PBE run on orthorhombic Ge1 Pb1 Se4 (Cmmm) finished: density = 5.793 g/cm³, mean distance to the nearest neighbour = 2.614 Å, lattice constant a = 8.972 Å, lattice constant b = 9.191 Å, lattice constant c = 4.142 Å, mean distance from the Se site to its first shell of neighbours = 2.801 Å
r2SCAN run on HfGeN2 (C2/m) (remark: doubtful) finished: hole mass (harmonic mean over directions) = 0.267 m_e